MgB9N(0001)/AgCl(100) stack
functional: r²SCAN+rVV10 with HSE06 band edges
valence band lineup (MgB9N measured from AgCl): 0.959 eV
conduction band lineup (MgB9N measured from AgCl): 0.954 eV

Ti3SiC2(10-12)/ErNiSb(110) stack
functional: r²SCAN+rVV10 with HSE06 band edges
remark: this method failed a lab check: a barrier's change between two metals on one substrate; 4f levels left out
n-SBH: 0.211 eV
p-SBH: 0.187 eV

Fe(110) deposited on Mg2Sn(111)
functional: r²SCAN+rVV10
shortest interatomic distance across the interface: 2.59 Å
interfacial dipole energy: 1.87 eV

I4/mmm TiAl3(101) on Cmce LaOS(110)
functional: r²SCAN+rVV10
remark: this method failed a lab check: work of separation
work of separation W_sep: 2.11 J/m2

Zr(0001) deposited on NaRhO2(0001)
functional: r²SCAN+rVV10
remark: this method failed a lab check: work of separation
work of separation W_sep: 0.866 J/m2

F-43m BN(100) on R-3c Al2O3(11-23)
functional: r²SCAN+rVV10 with HSE06 band edges
valence band lineup (BN measured from Al2O3): 2.81 eV
conduction band lineup (BN measured from Al2O3): 0.411 eV

SrO2(001)/InP(110) stack
functional: r²SCAN+rVV10 with HSE06 band edges
valence band lineup (SrO2 measured from InP): -1.30 eV
conduction band lineup (SrO2 measured from InP): 2.03 eV

TaRu(110) deposited on Cu(100), coincidence cell 3
functional: r²SCAN+rVV10
work of separation W_sep: 4.07 J/m2
shortest interatomic distance across the interface: 2.46 Å
ΔΦ (TaRu relative to Cu): 0.0834 eV

GaN/Al0.125Ga0.875N on Al0.5Ga0.5N(10−10)
functional: HSE06+SOC
conduction band lineup (Al0.125Ga0.875N measured from GaN): 0.127 eV
calculated Eg(GaN): 3.38 eV
calculated Eg(Al0.125Ga0.875N): 3.62 eV

Fm-3m LaN(100) on Fd-3m Si(100), fit 3
functional: r²SCAN+rVV10 with HSE06 band edges
valence band lineup (LaN measured from Si): -0.685 eV
conduction band lineup (LaN measured from Si): -1.16 eV

Cu2O(110) deposited on RbH(110)
functional: r²SCAN+rVV10
work of separation W_sep: 1.87 J/m2
shortest interatomic distance across the interface: 1.50 Å
interfacial dipole energy: 2.38 eV

P63/mmc LaSeF(10-10) on Fm-3m PbS(100)
functional: r²SCAN+rVV10 with HSE06 band edges
valence band lineup (LaSeF measured from PbS): -1.00 eV
conduction band lineup (LaSeF measured from PbS): 1.00 eV

Hf2N2S(01-11) deposited on Te2O5(001)
functional: r²SCAN+rVV10
work of separation W_sep: 0.803 J/m2
shortest interatomic distance across the interface: 2.08 Å
interfacial dipole energy: 0.354 eV

Dy(10-10)/BaTe(100) stack
functional: r²SCAN+rVV10 with HSE06 band edges
remark: this method failed a lab check: a barrier's change between two metals on one substrate; 4f levels left out
n-SBH: 0.0397 eV
p-SBH: 2.00 eV

2D heterostructure CdBr2/HfSeS
functional: r²SCAN+rVV10
areal binding energy: 11.2 meV/Å²
interfacial distance: 3.40 Å
interface dipole potential step: -0.0554 eV

In0.5Ga0.5Sb/In0.875Ga0.125As0.375Sb0.625 on In0.25Al0.75Sb(001)
functional: HSE06+SOC
remark: a layer has next to no gap
valence band lineup (In0.5Ga0.5Sb measured from In0.875Ga0.125As0.375Sb0.625): 0.142 eV
calculated Eg(In0.5Ga0.5Sb): 0.271 eV

Au(111)/orthorhombic BiVO4(010) stack, coincidence cell 2
functional: r²SCAN+rVV10 with HSE06 band edges
remark: this method failed a lab check: a barrier's change between two metals on one substrate
n-SBH: 0.471 eV
p-SBH: 3.08 eV

2D heterostructure BiI3/phosphorene
functional: r²SCAN+rVV10 with HSE06 band edges
conduction band lineup (BiI3 measured from phosphorene): -0.793 eV

chalcopyrite ZGP (space group I-42d)
functional: an optimally tuned hybrid with spin-orbit coupling
calculated electronic band gap: 1.89 eV
experiment: band gap 2.2 eV (chalcopyrite, 298 K)

Al(001) on CaF2(111) (fluorite structure)
functional: r²SCAN+rVV10 with HSE06 band edges
n-SBH: 3.30 eV

Ag2F(10-10) deposited on HfTe2(0001)
functional: r²SCAN+rVV10
work of separation W_sep: 0.663 J/m2
shortest interatomic distance across the interface: 2.73 Å
ΔΦ (Ag2F relative to HfTe2): 0.211 eV

monolayer WSSe (Se side down) on PtTe
functional: r²SCAN+rVV10
work of adhesion W_adh for rigid separation: 0.328 J/m2
vertical separation dz at the interface: 3.51 Å
work function Φ of the contact: 4.77 eV
vacuum level (VL) shift due to the added sheet: 0.657 eV

Au(110) deposited on cubic ZrO2(110)
functional: r²SCAN+rVV10
shortest interatomic distance across the interface: 2.29 Å
interfacial dipole energy: 1.35 eV

2D heterostructure MoTeS/MgPSe3
functional: r²SCAN+rVV10
areal binding energy: 15.0 meV/Å²
interfacial distance: 3.48 Å
interface dipole potential step: 0.123 eV

Pmmn Cu3Al(001) on Fm-3m Au(111), fit 2
functional: r²SCAN+rVV10
work of separation W_sep: 2.81 J/m2
shortest interatomic distance across the interface: 2.54 Å
ΔΦ (Cu3Al relative to Au): -0.638 eV

Cu5Ag4 (space group I4/mmm)
functional: r2SCAN meta-GGA
bulk modulus: 126 GPa

cubic CsPbBr3(100)/hexagonal MoTe2(0001) stack
functional: r²SCAN+rVV10 with HSE06 band edges
valence band lineup (CsPbBr3 measured from MoTe2): 0.340 eV
conduction band lineup (CsPbBr3 measured from MoTe2): 0.154 eV

Ti2GaN(0001)/TlAlF4(001) stack
functional: r²SCAN+rVV10 with HSE06 band edges
remark: this method failed a lab check: a barrier's change between two metals on one substrate
n-SBH: 2.04 eV
p-SBH: 3.22 eV

Si(110)/GaP(110) stack
functional: r²SCAN+rVV10 with HSE06 band edges
valence band lineup (Si measured from GaP): 0.352 eV
conduction band lineup (Si measured from GaP): -0.744 eV
experiment: the interface of Si with GaP: valence band offset 0.8 eV (in size, photoemission), conduction band offset 0.33 eV (in size, (110) face, amorphous or crystalline Si on GaP(110), photoemission)

PbI2(0001) [4H polytype]/Ge(111) stack
functional: r²SCAN+rVV10 with HSE06 band edges
valence band lineup (PbI2 measured from Ge): -2.14 eV
conduction band lineup (PbI2 measured from Ge): -0.614 eV

CsF(100) deposited on Ba2ZrO4(001)
functional: r²SCAN+rVV10
work of separation W_sep: 0.800 J/m2
shortest interatomic distance across the interface: 2.72 Å
interfacial dipole energy: -0.749 eV

monolayer MoSi2N4 on In(101)
functional: r²SCAN+rVV10 with HSE06 band edges
remark: this method failed a lab check: a barrier's change between two contacts, against spectra
n-SBH: 0.190 eV
p-SBH: 2.19 eV